Task: estimate the r2SCAN result for Mn₄InC₂As (P6̄m2).
Answer: reflection dip wavelength λ_dip 690 nm and minimum reflectance of the dip 50 %

Q: What does r2SCAN give for YNb2Fe2 (I4/mmm)?
A: The reflection dip wavelength λ_dip is 660 nm and the minimum reflectance of the dip is 53 %.

Task: estimate the r2SCAN result for SrCu₄Ga₂ (I4/mcm).
Answer: reflection dip wavelength λ_dip 560 nm and minimum reflectance of the dip 44 %

Task: estimate the r2SCAN result for MgCuAl (Cmcm).
Answer: reflection dip wavelength λ_dip 700 nm and minimum reflectance of the dip 66 %